First-principles data

Q: What does GGA-PBEsol give for antipolar orthorhombic (Pbca) HfO2 with Si on 6.25% of the cation sites (clamped to the polar phase's (111) plane at -1% biaxial strain, in its own lowest orientation, one quasi-random Hf30Si2O64 cell) (remark: not checked against measurements)?
A: The shortest lattice parameter of the pseudocubic cell is 4.965 Å, the intermediate pseudocubic lattice parameter is 5.014 Å and the length of the longest pseudocubic cell edge is 5.182 Å.